First-principles data

| Formula | Symmetry | Case | Theory | Remark | Result |
|---|---|---|---|---|---|
| monoclinic HfO2 | P21/c | Re on Hf's site | HSE06 hybrid DFT | - | maximum stable charge state 3 e; lowest stable charge state q -3 e |
| alpha-Ga2O3 | R-3c | Cu on Ga's site | HSE06 hybrid DFT | a charge may not be stable; the carriers may be the host's own; this method missed its lab check | maximum stable charge state 2 e |
| HfZrO4 | Cmmm | C on O's site, on the 4g site with 1 Hf + 2 Zr neighbours at a mean 2.10 Å | DD-RSH-CAM | a further charge may be stable | maximum stable charge state 4 e; lowest stable charge state q -2 e |
| CuAu-ordered GaAlAs2 | P-4m2 | Mg on Ga's site, an ordered alloy | DD-RSH-CAM | this method missed its lab check | maximum stable charge state 0.00 e; lowest stable charge state q -1 e |